DFT results

With spin-polarized r2SCAN+rVV10 on geometries relaxed without spin, we obtain for an orthorhombic (Pca2_1) Hf$_{0.5}$Zr$_{0.5}$O$_2$(001) ferroelectric capacitor with Ti-terminated TiN(111) electrodes at zero bias (8 cation planes thick, ordered alloy, rock-salt TiN strained to fit the film, abrupt single-domain model, polarization counted from cubic fluorite, with Al in place of the metal of the electrode's first plane at its top interface, at the top electrode) (remark: the same calculation in r2SCAN+rVV10 missed its lab check; electrons in the film probably pin an interface's barrier; includes any change in the interface's bonding) a switching-induced shift of the electron injection barrier (P away from minus toward the electrode) of 0.52 eV.
Calculations on a short-circuited Mo(110)/Hf$_{0.5}$Zr$_{0.5}$O$_2$(001)/Mo(110) capacitor with a polar Pca2_1 film (8 cation planes thick, ordered alloy, bcc Mo strained to fit the film, abrupt single-domain model, polarization counted from cubic fluorite, with 1/2 H added for each outermost cation at its top interface, at the bottom electrode) with PBEsol on r2SCAN+rVV10 geometries (remark: the same calculation in r2SCAN+rVV10 missed its lab check; includes any change in the interface's bonding) yield a switching-induced shift of the electron injection barrier (P away from minus toward the electrode) of 0.12 eV.
Calculations on a short-circuited W(110)/Hf$_{0.5}$Zr$_{0.5}$O$_2$(001)/W(110) capacitor with a polar Pca2_1 film (8 cation planes thick, ordered alloy, bcc W strained to fit the film, abrupt single-domain model, polarization counted from cubic fluorite, with V in place of all the outermost cations and 1/2 O added for each outermost cation at its top interface, at the top electrode) with PBEsol with a finer k-mesh on r2SCAN+rVV10 geometries (remark: the same calculation in r2SCAN+rVV10 missed its lab check; sensitive to spin; includes any change in the interface's bonding) yield a switching-induced shift of the electron injection barrier (P away from minus toward the electrode) of -0.44 eV.
Calculations on a metal-ferroelectric-metal stack of (111)-oriented Pca2_1 Hf$_{0.5}$Zr$_{0.5}$O$_2$ and Ir(111) electrodes at zero bias (6 cation planes thick, ordered alloy, fcc Ir strained to fit the film, abrupt single-domain model, polarization counted from cubic fluorite, with 1/2 O added and 1/2 H added for each outermost cation at its top interface, at the bottom electrode) with r2SCAN+rVV10 (remark: this method missed its lab check; includes any change in the interface's bonding) yield a switching-induced shift of the electron injection barrier (P away from minus toward the electrode) of -0.09 eV and an effective electrode screening length (λ$_{eff}$) of -0.012 Å.
With RPBE on r2SCAN+rVV10 geometries, we obtain for a shorted capacitor of polar (Pca21) HfO2 (111) between Ru(0001) electrodes (6 cation planes thick, hcp Ru strained to fit the film, abrupt single-domain model, polarization counted from cubic fluorite, with 1/2 O added and 1/2 H added for each outermost cation at its top interface, at the top electrode) (remark: the same calculation in r2SCAN+rVV10 missed its lab check; includes any change in the interface's bonding) a switching-induced shift of the electron injection barrier (P away from minus toward the electrode) of 0.16 eV.